Calculated properties

formula  space group  case  functional  remark  γ_surf [J/m²]
MnO₂ (310)  I4/m  -  r2SCAN+U  -  1.11
SrLa2Se4  I-42d  (100) surface, another cut  DFT-r2SCAN  -  0.67
BaYCuTe₃ (011)  Cmcm  -  r2SCAN+rVV10  -  0.51
Rb2S  Pnma  (001) surface  DFT-r2SCAN  -  0.25
Fe2Co5  C2/m  (20-3) surface  DFT-r2SCAN  -  2.55
Ca₂P₂Se₆ (010)  P2₁/c  -  DFT-r2SCAN  -  0.30
Ca₂GaGeN (012)  P2₁/m  -  DFT-r2SCAN  -  0.82
SmMoFe₁₁ (011)  Imm2  -  DFT-r2SCAN  -  2.03
Ti₂VIn (001)  P4/mmm  -  DFT-r2SCAN  -  1.56
ordered PbZr₀.₇₅Ti₀.₂₅O₃ (100)  Pm  -  DFT-r2SCAN  may be polar  1.06
Ni₂SiO₄ spinel (210)  -  -  r2SCAN+U  may be polar  1.86
TiV₅ (111)  P-1  -  DFT-PBEsol  -  2.62
filled skutterudite SrFe₄Sb₁₂ (111)  -  -  DFT-r2SCAN  -  0.87
KInSe₂ (211)  I4/mcm  -  DFT-r2SCAN  -  0.33
Bi12SnO20  I23  (110) surface  DFT-r2SCAN  may be polar  0.70
V₃Mo₂B₆ (131)  Cmmm  -  DFT-r2SCAN  -  2.88
tolovkite (IrSbS)  -  (100) surface plane  DFT-r2SCAN  -  1.25
Sr₂NbO₄ (101)  I4/mmm  -  DFT-r2SCAN  -  0.87
ordered Sn₀.₈Ge₀.₂Te₀.₈Se₀.₂ (11-20)  R3m  -  r2SCAN+rVV10  -  0.41
Sr₂CuIn₃ (31-2)  Cm  -  DFT-r2SCAN  perhaps lowered by a distortion  0.66
L12 TaCo₃ (221)  -  -  DFT-r2SCAN  -  2.86
CaSc₂Te₄ (10-1)  P2/m  -  r2SCAN+rVV10  may be polar  0.58
La2Co3  Cmce  (010) surface  DFT-r2SCAN  -  0.53
RbCu₂I₃ (201)  Cmcm  -  r2SCAN+rVV10  -  0.21